DFT results

Calculations on Cr on Ga's site in zinc-blende GaAs in F-43m (charge -1, spin 2, about Cs symmetry) with DD-PBE0 on HSE06 geometries yield a total arsenic spin population of -0.02 electrons, a total chromium spin population of 3.82 electrons and a total gallium spin population of 0.20 electrons.